Simulation summary

Formula & Space group & System & Method & Remark & Result \\
\hline
a-Si$_3$N$_4$ surface bearing 4.3 NH$_2$ groups and 4.3 NH groups per nm² & - & Mo(CO)6 adsorbed on a full inhibitor layer of CF3COOH (bound by CF3COOH + NH2* → C2O2F3* + NH3; 3.4 per nm²), less one molecule per cell,, 1.16 nm² cell, gas at 10 Pa & transition-state theory on ωB97M-V//r2SCAN+rVV10 & not checked against measurements; one patch of a glass that a learned potential made; the slab has a lower form; with estimated vibrations & log10 of the equilibrium fractional coverage by the intact molecule, ignoring reactions (250 °C) -6.4 \\
C$_2$H$_6$ on Si-terminated tetragonal MoSi$_2$(112) & - & - & r2SCAN+rVV10//rev-vdW-DF2 & the same calculation in rev-vdW-DF2 missed its lab check on binding energies & harmonic free energy of adsorption at 10 Pa (200 °C) 0.71 eV; harmonic free energy of adsorption at 10 Pa (300 °C) 0.90 eV; harmonic free energy of adsorption at 10 Pa (400 °C) 1.08 eV \\
a-HfO$_2$ with a surface OH coverage of 6.7 per nm² & - & reaction O-H* + Mo(C6H6)2 → O-Mo(C6H6)(C6H6·H)*, 1.19 nm² cell, gas at 10 Pa & transition-state theory on rev-vdW-DF2//r2SCAN+rVV10 & this method missed its lab check on sticking probabilities; a lower path may exist; a structure isn't fully relaxed; one patch of a glass that a learned potential made; the product can fall back, so it assumes a further step that takes 1 s; with estimated vibrations & log10 of the net rate per site in s⁻¹, ignoring competing reactions (150 °C) -13.2; log10 of the net rate per site in s⁻¹, ignoring competing reactions (250 °C) -13.1; log10 of the net rate per site in s⁻¹, ignoring competing reactions (350 °C) -13.1; log10 of the net rate per site in s⁻¹, ignoring competing reactions (450 °C) -13.1 \\
ruthenium aluminide (RuAl) & No. 221 & Zn on the Al site (Zn$_{Al}$) & LAK + defect scattering theory & not checked against measurements & residual resistivity in the dilute limit 1.96 μΩ cm per at.% \\
substitutional N at the O site in low-density amorphous InGaZnO$_4$ (ρ = 5.24 g/cm³) & - & at an O site originally bonded to Zn at 1.99 Å, Zn at 2.00 Å, In at 2.05 Å, In at 2.16 Å & HISS & a learned potential made the glass; not checked against measurements, and a related check on crystals missed; a single hole may be bound too weakly; one site in one model & effective correlation energy U -0.31 eV \\
intermetallic PdAl & No. 198 & (110) slab, outer planes as cut: Al/AlPd/Pd/Pd at depths of 0.0/0.7/1.4/1.7 Å & rev-vdW-DF2 & not checked against measurements & work function 4.7 eV \\
Ru(OH)⁻ + OH channel of dissociative attachment to Ru(OH)$_2$ in the gas phase & - & - & B2GP-PLYP-D3(BJ)//ωB97X-D3(BJ) & not checked against measurements; a ground state's spin is unsure & thermochemical threshold energy at 0 K 3.01 eV \\
the reaction CCCCC* → CCCC* + C* on Ir(211) & - & - & r2SCAN+rVV10//rev-vdW-DF2 & the same calculation in rev-vdW-DF2 missed its lab check & activation barrier from the adsorbed reactant 1.38 eV \\
CNC(CH3)(O)NC adsorbed on the Rh(111) surface & - & - & rev-vdW-DF2 & - & shortest bond from adsorbate C to surface Rh 2.04 Å; shortest bond from adsorbate O to surface Rh 2.00 Å; longest C-N bond length within the adsorbate 1.54 Å; C-C bond length within the adsorbate 1.52 Å; C-O bond length within the adsorbate 1.37 Å \\
a-In-Ga-Zn-O (In:Ga:Zn = 3:1:1) containing an H_i defect & - & 168-atom sample no. 8, Fermi level at the conduction band minimum, against ½H2 & r2SCAN & a learned potential made the glass; not checked against measurements & formation energy at the most stable site (charge +1) -1.70 eV; formation energy at the most stable site (charge -1, counting only the hydride at -1) 1.24 eV \\
NH on Ru(0001) & - & 1.02 nm² cell & r2SCAN+rVV10//rev-vdW-DF2 & - & mean formation energy per adsorbate (1.0 per nm², against NH3(g) and H2(g)) -0.86 eV; mean formation energy per adsorbate (3.9 per nm², against NH3(g) and H2(g)) -0.76 eV; mean formation energy per adsorbate (5.9 per nm², against NH3(g) and H2(g)) -0.60 eV; mean formation energy per adsorbate (7.9 per nm², against NH3(g) and H2(g)) -0.53 eV; mean formation energy per adsorbate (9.8 per nm², against NH3(g) and H2(g)) -0.45 eV; mean formation energy per adsorbate (11.8 per nm², against NH3(g) and H2(g)) -0.31 eV \\
cobalt monosilicide (CoSi) & No. 198 & isolated 2.41 nm thick (100) slab, 44 atomic layers, both faces Co/Si-terminated and cut 0.87 Å above the next Co/Si layer, 300 K, current along the less conductive in-plane <100> axis & PBEsol on rescaled r2SCAN geometries & not checked against measurements; functionals differ widely on its moments & ballistic conductance per width (Fermi level shifted by -0.2 eV) 7.80 G₀/nm; ballistic conductance per width (Fermi level shifted by -0.1 eV) 5.36 G₀/nm; ballistic conductance per width (Fermi level shifted by +0.1 eV) 5.88 G₀/nm; ballistic conductance per width (Fermi level shifted by +0.2 eV) 5.17 G₀/nm \\
aqueous reaction HOOCCOOH + Sn(OH)3(OSn(OH)3) → Sn(OH)3(OC(O)(C(O)(OH))) + Sn(OH)4 & - & undissociated molecules at 1 mol/L in pure water, no explicit solvent & r2SCAN-D4/SMD//B3LYP-D4 & checked against only a few measurements & Gibbs energy of reaction at 25 °C -15.6 kJ/mol \\
wurtzite Al$_{0.75}$Sc$_{0.25}$N with Ca on 2.08% of the cation sites and O on 2.08% of the anion sites & - & stress-free, one quasi-random Al35Sc12CaN47O cell & LDA & the same calculation in r2SCAN+rVV10 missed its lab check & electromechanical coupling kt² 20.2 % \\
N at the Σ13 (431)[-111] symmetric tilt grain boundary in bcc Mo & - & most stable interstitial site, one solute atom per 1.01 nm² & r2SCAN & this method missed its lab check & segregation energy from an interstitial site in bulk Mo (negative if bound) -1.66 eV \\
gaseous (CH3)2CHNCHNH & - & - & ωB97M-V//ωB97X-D3(BJ) & not checked against measurements & adiabatic electron affinity 1.90 eV \\